Calculated properties

Formula  Symmetry  Method  Modulus of rigidity (Hill average) [GPa]  E_Hill [GPa]  c11 [GPa]  c12 [GPa]  c13 [GPa]  c33 [GPa]
Sc3Ru3Ge2Si  P-62m  MACE-MPA-0 (machine-learned potential)  75.63  194.6  271.7  112.3  113.6  176.8